crystal & space group & theory & remark & formation energy referenced to the C2/m phases of Ir7NiGe4 and Ir7NiSn4 [meV/atom] \\
\hline
monoclinic Ir7NiSn2Ge2 & Cm & LDA & doubtful: it includes the strain energy of another functional's geometry & 10.30 \\